1. SiC [F-43m], Al_i at the Si core of the Lomer edge dislocation, Burgers vector 1/2⟨110⟩, line along ⟨110⟩, glide plane (001), core structure: 5/7 ring, one defect per 12.3 Å of line: r2SCAN (remark: not checked against measurements; the crystal between the cell's cores is strongly sheared) charge transition level ε(+3/+2) at the dislocation core, relative to the bulk VBM 0.71 eV, charge transition level ε(+2/+1) at the dislocation core, relative to the bulk VBM 0.82 eV, charge transition level ε(+1/0) at the dislocation core, relative to the bulk VBM 1.25 eV
2. GaP [F-43m], Ni_Ga at the perfect screw dislocation, Burgers vector 1/2⟨110⟩, line along ⟨110⟩, core structure: glide set, reconstructed with a double period, one defect per 15.4 Å of line: r2SCAN (remark: not checked against measurements) charge transition level ε(+1/0) at the dislocation core, relative to the bulk VBM 0.39 eV, charge transition level ε(0/-1) at the dislocation core, relative to the bulk VBM 0.44 eV, charge transition level ε(-1/-2) at the dislocation core, relative to the bulk VBM 1.18 eV, ε(0/-1) − E_VBM in the bulk 0.47 eV, ε(-1/-2) − E_VBM in the bulk 1.31 eV
3. Si [Fd-3m], vanadium interstitial at the 30° Shockley partial, Burgers vector 1/6⟨112⟩, line along ⟨110⟩, glide plane (111), core structure: glide set, with its core atoms paired along the line, one defect per 15.4 Å of line: r2SCAN (remark: not checked against measurements) charge transition level ε(+2/+1) at the dislocation core, relative to the bulk VBM 0.24 eV, charge transition level ε(+1/0) at the dislocation core, relative to the bulk VBM 0.53 eV, ε(+2/+1) − E_VBM in the bulk 0.21 eV, ε(+1/0) − E_VBM in the bulk 0.57 eV
4. GaAs [F-43m], C on As's site at the Ga core of the Frank partial of vacancy type, Burgers vector 1/3⟨111⟩, line along ⟨110⟩, fault plane (111), lowest core structure found, one defect per 16.0 Å of line: HSE06 on r2SCAN geometries (remark: not checked against measurements; includes the potential of a charged line, which depends on the cell) charge transition level ε(+1/-1) at the dislocation core, relative to the bulk VBM 0.47 eV
5. AlP [F-43m], Cu_Al at the P core of the 30° Shockley partial dislocation, Burgers vector 1/6⟨112⟩, line along ⟨110⟩, glide plane (111), core structure: glide set, with its core atoms paired along the line, one defect per 15.5 Å of line: r2SCAN (remark: not checked against measurements) ε(+1/0) − E_VBM in the bulk 0.10 eV, ε(0/-1) − E_VBM in the bulk 0.54 eV, ε(-1/-2) − E_VBM in the bulk 1.17 eV
6. AlN [P6_3mc], C substituting for Al at a mixed (a+c) threading dislocation, 1/3⟨11-23⟩(1-100) slip system, dislocation line along [0001], lowest-energy core configuration found, 1 defect per 10.0 Å of dislocation length: r2SCAN (remark: not checked against measurements) charge transition level ε(+1/-1) at the dislocation core, relative to the bulk VBM 2.94 eV, ε(+1/0) − E_VBM in the bulk 3.25 eV, ε(0/-1) − E_VBM in the bulk 3.44 eV
7. C [Fd-3m], boron interstitial at the 30° Shockley partial, Burgers vector 1/6⟨112⟩, line along ⟨110⟩, glide plane (111), core structure: glide set, with its core atoms paired along the line, one defect per 10.1 Å of line: r2SCAN (remark: not checked against measurements) charge transition level ε(+1/0) at the dislocation core, relative to the bulk VBM 1.23 eV, charge transition level ε(0/-1) at the dislocation core, relative to the bulk VBM 2.40 eV, charge transition level ε(-1/-2) at the dislocation core, relative to the bulk VBM 2.88 eV, ε(+1/0) − E_VBM in the bulk 0.69 eV, ε(0/-1) − E_VBM in the bulk 1.94 eV
8. InP [F-43m], vacant P site at the P-core Lomer edge dislocation, Burgers vector 1/2⟨110⟩, line along ⟨110⟩, glide plane (001), core structure: 5/7 ring, one defect per 16.7 Å of line: r2SCAN (remark: not checked against measurements; the crystal between the cell's cores is strongly sheared) ε(+1/-1) − E_VBM in the bulk 0.76 eV
9. ZnTe [F-43m], H_i at the Te-terminated core of the 30° Shockley partial, dislocation with b = 1/6⟨112⟩ and u = ⟨110⟩ on the (111) slip plane, lowest-energy core found, one defect per 17.3 Å of dislocation: HSE06 on r2SCAN geometries (remark: not checked against measurements; includes the potential of a charged line, which depends on the cell) charge transition level ε(+1/-1) at the dislocation core, relative to the bulk VBM 1.83 eV